Al(CH3)3 adsorbed on Al-terminated Al3Ta(110) precovered with 3.6 N(CH3)2 per nm², 1.4 nm² cell by RPBE//rev-vdW-DF2 (remark: the same calculation in rev-vdW-DF2 missed its lab check on clean surfaces; it may split as it lands; an adsorbed state may be short-lived; it binds differently on the clean surface) => change in adsorption energy from the clean surface (positive if weaker) 0.54 eV